Simulation summary

Compound & Symmetry & Theory & Volume [Å³/atom] \\
\hline
YPaAl2C3 & Cm & DFT (r2SCAN) & 14.4 \\
Ba$_2$Pd$_2$I & P6$_3$/mmc & r²SCAN+rVV10 & 33.5 \\
YIr$_3$GaSi & Imma & DFT (r2SCAN) & 16.6 \\
Pd$_7$Be & R3 & DFT (r2SCAN) & 14.3 \\
Ca$_3$Cu$_2$O$_4$Br$_2$ & I4/mmm & rev-vdW-DF2 & 15.9 \\
Fe$_4$(OH)F$_7$ & P1 & r²SCAN+U & 10.6 \\
BaPbSb & R-3m & r²SCAN+rVV10 & 42.7 \\
Ni$_3$CoO$_6$ & R3 & r²SCAN+U & 9.0 \\